hybrid DFT (HSE06) gives monoclinic Cu₂GeTe₃ (space group Cc) (remark: doubtful: it includes the strain energy of another functional's geometry) an energy relative to the ordered Imm2 structure of -0.746 meV per atom.

PET-MAD-S 1.6 (machine-learned potential) gives PdSi (space group Pm-3m) (at 3 GPa) an arithmetic mean of the Voigt and Reuss shear moduli of 31.48 GPa, a Hill-averaged Young's modulus of 89.13 GPa, a H − H(Pnma) of 287.9 meV per atom, a polycrystalline Poisson's ratio ν (Hill average) of 0.415, a polycrystalline P-wave velocity of 5.157 km s⁻¹ and a polycrystalline shear wave velocity of 1.961 km s⁻¹.

MACE-MPA-0 (machine-learned potential) gives SmNi3B2 (space group P6/mmm) (remark: doubtful: it relaxed to a cell whose proportions differ from the given one's by over 8%) a volume per atom of 11.5 Å³/atom.

DFT (r2SCAN) predicts that tetragonal Li₂KICl₂ (space group I-42m) has a volume per atom of 26.8 Å³/atom.

GFN1-xTB (tight binding) gives AgCuAuI2Br2 (space group Ama2) a polycrystalline P-wave velocity of 2.159 km s⁻¹, a polycrystalline shear wave velocity of 1.066 km s⁻¹ and a Debye temperature from elastic wave velocities of 112.3 K.

AM05+U predicts that rhombohedral gold copper oxide (AuCuO₂) (space group R-3m) has a computed energy band gap of 0.00 eV.

DD-RSH-CAM gives Pb2SiO4 (space group Pnma) (at 5 GPa) a computed energy band gap of 4.84 eV.

MACE-MPA-0 (machine-learned potential) gives orthorhombic hafnium titanium gallium oxide (HfTi₅Ga₂O₂) (space group Amm2) (remark: without LO-TO splitting) a top zone-centre optical mode of 428 cm⁻¹.